* Bi4Pd3 (C2/m, #12): r2SCAN meta-GGA bulk elastic modulus 84 GPa
* Ca2Y2Pd3 (R-3m): r2SCAN meta-GGA bulk elastic modulus 53 GPa
* GaCuV (I4mm, #107): r2SCAN meta-GGA bulk elastic modulus 134 GPa
* SnCr4S8 (F-43m, #216): r2SCAN meta-GGA bulk elastic modulus 60 GPa
* Zn2AuBaGe (I4mm, #107): r2SCAN meta-GGA bulk elastic modulus 64 GPa
* Pt7ScCa2Si3 (I-4m2, #119): r2SCAN meta-GGA bulk elastic modulus 153 GPa
* Al4AgPtY2 (Amm2, #38): r2SCAN meta-GGA bulk elastic modulus 101 GPa
* CsAcS2 (R-3m): r²SCAN+rVV10 bulk elastic modulus 38 GPa
* Pd5MgTe (P4/mmm, #123): r2SCAN meta-GGA bulk elastic modulus 135 GPa
* VHfSc2O6 (R3, #146): r²SCAN+U bulk elastic modulus 182 GPa
* Ca2Ni4Ge3Si (P-4m2): r2SCAN meta-GGA bulk elastic modulus 109 GPa
* Zn2ScGe2 (Cmcm, #63): r2SCAN meta-GGA bulk elastic modulus 89 GPa